Computed values

Hf3NbCN2 [Imm2] by optB88-vdW => electronic density of states near the Fermi level (within about 0.2 eV) 0.450 states/eV per atom
Nb2AlN [P63/mmc], +2.4% biaxial strain in the (10-10) plane, other dimensions held by HSE => electronic density of states near the Fermi level (within about 0.2 eV) 0.234 states/eV per atom, energy relative to the unstrained structure 23.63 meV per atom, average in-plane stress (tensile positive) 10.78 GPa
manganese(II) sulfide [#136] by PBEsol+SOC (remark: not the ground state) => electronic density of states near the Fermi level (within about 0.2 eV) 0.448 states/eV per atom, maximum site-projected spin moment 4.257 μB, magnitude of the largest atomic orbital magnetic moment 0.003 μB [experiment: MnS (α, Fm-3m): ordered moment = 5 μB (for Mn, low temperature, neutron diffraction)]
Sn2MgSb2 [#166] by r²SCAN+D3(BJ) => electronic density of states near the Fermi level (within about 0.2 eV) 0.247 states/eV per atom
Ni2ZrSi2 [#139], +2.25% [100]/[001] shear strain by GGA-PBEsol => electronic density of states near the Fermi level (within about 0.2 eV) 0.580 states/eV per atom, energy relative to the unstrained structure 2.194 meV per atom, τ_shear 2.303 GPa
InMnTi2 [#123], pressure: 8 GPa by MS-B86bl => electronic density of states near the Fermi level (within about 0.2 eV) 0.376 states/eV per atom, ⟨vF⟩ 2.694 10⁵ m/s
1T-silicon ditelluride [#164], +1.5% uniaxial deformation along [11-20] by HSE06+D3(BJ) (remark: doubtful: the k-mesh, or the interpolation on it, may be too coarse) => electronic density of states near the Fermi level (within about 0.2 eV) 0.317 states/eV per atom, ⟨vF⟩ 5.324 10⁵ m/s
Sb4GaP3As2 [#8], same cell size and shape as In4GaP3As2 by TASK => electronic density of states near the Fermi level (within about 0.2 eV) 0.183 states/eV per atom